Computed values

Pt<sub>3</sub>Ni (0001) surface (space group P6<sub>3</sub>/mmc, #194), Pt3Ni termination above Pt3Ni
functional: r2SCAN
tensile surface stress averaged over directions: 3.7 N/m

TbFe4P12 (space group Im-3), (100) surface, ending in TbP4 over 4 P
functional: r2SCAN
work function: 4.5 eV

ZnHg<sub>2</sub>S<sub>3</sub> (space group Cmc2<sub>1</sub>, #36), Eu<sub>Hg</sub>
functional: r2SCAN with HSE06 band edges
transition level above valence band (+1/0): 0.22 eV
transition level below conduction band (+1/0): 1.03 eV

tetragonal MgBa<sub>2</sub>Si<sub>2</sub>O<sub>7</sub> (100) surface, O termination above Ba
functional: r2SCAN
outer atoms move out from slab middle (O): 0.03 Å

wurtzite-stannite CdCu<sub>2</sub>SiS<sub>4</sub>, Cd<sub>Cu</sub>
functional: r2SCAN with HSE06 band edges
remark: further charges may be stable
transition level above valence band (+1/0): 2.29 eV
transition level below conduction band (+1/0): 0.04 eV

ordered InSb<sub>0.25</sub>As<sub>0.75</sub> (space group P-43m, #215), V<sub>In</sub><sup>0</sup>, In-rich
functional: r2SCAN+rVV10
formation energy: 3.2 eV

zircon-type ScAsO4 (space group I41/amd), interstitial O
functional: HSE06
transition level above valence band (+3/+2): 0.29 eV
transition level below conduction band (+3/+2): 5.71 eV
transition level above valence band (+2/+1): 1.42 eV
transition level below conduction band (+2/+1): 4.58 eV
transition level above valence band (+1/0): 1.55 eV
transition level below conduction band (+1/0): 4.45 eV

Ca<sub>2</sub>P<sub>2</sub>S<sub>6</sub> (space group C2/m, #12)
functional: r2SCAN+rVV10
volume: 24 Å³/atom

SnTe (space group Pnma, #62), V<sub>Te</sub>, in the growth that favours it most
functional: r2SCAN+rVV10 with HSE06 band edges
remark: further charges may be stable
formation energy with Fermi level in mid gap: 1.42 eV

K<sub>2</sub>SbF<sub>5</sub> (130) surface (space group Cmcm, #63), 2 F termination above KSb, from the bulk band edges
functional: r2SCAN
ionization energy: 6.3 eV

Os<sub>4</sub>CeB<sub>4</sub> (110) surface (space group P4<sub>2</sub>/n, #86), a half layer of Ce termination above B
functional: r2SCAN
moment within spheres of topmost atoms (Ce): 0.92 μB

sinoite (Si<sub>2</sub>ON<sub>2</sub>), F<sub>O</sub>
functional: DD-RSH-CAM
remark: further charges may be stable
transition level above valence band (+1/-1): 5.23 eV
transition level below conduction band (+1/-1): 2.90 eV

PdK<sub>2</sub>Se<sub>2</sub> (011) surface (space group Immm, #71), K termination above Se, from the bulk band edges
functional: HSE06
electron affinity: 2.4 eV

Ru<sub>2</sub>Pr<sub>2</sub>O<sub>7</sub> pyrochlore, V<sub>Pr</sub><sup>0</sup>, Pr-rich
functional: r2SCAN
formation energy: 7.6 eV

ZnRhF5 (space group C2/c), Li on Zn's site
functional: HSE06
remark: further charges may be stable
transition level above valence band (0/-1): 0.81 eV
transition level below conduction band (0/-1): 2.42 eV

ScGe<sub>2</sub> (space group Cmcm, #63), Ge–Sc antisite pair, charge: 0
functional: r2SCAN
energy to exchange two nearby atoms: 2.65 eV

rock salt ScS (110) surface (space group Fm-3m, #225), ScS termination above ScS
functional: r2SCAN
work function: 2.9 eV

C<sub>12</sub>H<sub>12</sub>CdN<sub>12</sub> (110) surface (space group P-1, #2), H termination above H and N, from the bulk band edges
functional: HSE06
electron affinity: 1.4 eV

Sr<sub>2</sub>Ge<sub>3</sub>O<sub>8</sub> (space group C2/m, #12), O<sub>i</sub>
functional: DD-RSH-CAM
transition level above valence band (+2/+1): 1.95 eV
transition level below conduction band (+2/+1): 4.53 eV
transition level above valence band (+1/0): 2.49 eV
transition level below conduction band (+1/0): 3.98 eV
transition level above valence band (0/-2): 4.34 eV
transition level below conduction band (0/-2): 2.13 eV

rock salt SnSb (110) surface (space group Fm-3m, #225), SnSb termination above SnSb
functional: r2SCAN+rVV10
outer atoms move out from slab middle (Sn): -0.22 Å
outer atoms move out from slab middle (Sb): 0.11 Å

triclinic C9H6DyN3O7 (space group P-1)
functional: r2SCAN+rVV10
remark: 4f levels left out
calculated band gap: 2.4 eV

IrCaBa<sub>2</sub>O<sub>6</sub> (100) surface (space group Fm-3m, #225), CaIrO<sub>4</sub> termination above O, from the bulk band edges
functional: HSE06
ionization energy: 5.6 eV

Ru<sub>6</sub>MnSi<sub>5</sub> (001) surface (space group Cmmm, #65), a half layer of Si termination above 3 Ru
functional: r2SCAN
surface energy: 2.2 J/m2

LuGdO<sub>3</sub> (001) surface (space group Pnma, #62), 2 O termination above O
functional: r2SCAN
calculated gap at face: 3.64 eV

anatase (TiO<sub>2</sub>), (F<sub>O</sub>–F<sub>O</sub>) defect complex
functional: HSE06
remark: shallow levels aren't counted
only stable charge: 2 e

rock salt TiN (100) surface, TiN termination above TiN
functional: r2SCAN
outer atoms move out from slab middle (Ti): -0.12 Å
outer atoms move out from slab middle (N): 0.05 Å

W<sub>2</sub>InLiO<sub>8</sub> (110) surface (space group C2/c, #15), O termination above O
functional: r2SCAN
outer atoms move out from slab middle (O): 0.04 Å

Ba<sub>3</sub>P<sub>2</sub>O<sub>8</sub> (space group R-3m, #166)
functional: r2SCAN with HSE06 band edges
p type limit above valence band: 0.87 eV
n type limit below conduction band: 1.76 eV

V<sub>2</sub>CuAg<sub>2</sub>BaO<sub>8</sub> (001) surface (space group P-1, #2), a half layer of Cu termination above O, O, Ag, O, V, O and Ba
functional: r2SCAN
empty surface states below conduction bottom: 0.72 eV
tensile surface stress averaged over directions: 0.7 N/m

CrSi (space group P2<sub>1</sub>3, #198), dilute Ca impurity
functional: r2SCAN
remark: it replaces Cr; with a chemical potential of -0.15 eV for the replaced atom
heat of solution from its element: 2.23 eV

Al<sub>2</sub>Se<sub>3</sub> (space group Cc, #9), As<sub>Se</sub>, site 4a at 0.16 0.08 0.38
functional: r2SCAN+rVV10 with HSE06 band edges
unpaired electrons (charge +1): 0.00
unpaired electrons (charge 0): 1
unpaired electrons (charge -1): 0.00

In<sub>2</sub>Ba<sub>3</sub>P<sub>4</sub> (space group C2/c, #15), O<sub>P</sub>, site 8f at 0.16 0.09 0.57, in the growth that favours it most
functional: r2SCAN+rVV10 with HSE06 band edges
formation energy with Fermi level at valence band top (charge +1): 1.02 eV
formation energy with Fermi level at valence band top (charge -1): 3.13 eV